First-principles data

| compound | case | functional | remark | ¹¹⁵In nuclear quadrupole coupling constant (C_Q) [MHz] | electric field gradient asymmetry parameter |
|---|---|---|---|---|---|
| amorphous-phase InGaZnO₄ | In atom (neighbours O at 2.09, 2.09, 2.15, 2.17 and 2.23 Å; nearest metal Ga at 3.20 Å; 2.42 Å from the defect) at interstitial H (charge +1; as a hydroxyl; nearest metals In at 2.4 Å, In at 2.6 Å, Ga at 2.9 Å, In at 3.0 Å and Ga at 3.1 Å) | LAK on r2SCAN geometries | such values missed their lab check, which had only other elements; a learned potential made the glass; the sign means little, as η is near 1 | -230 | 0.93 |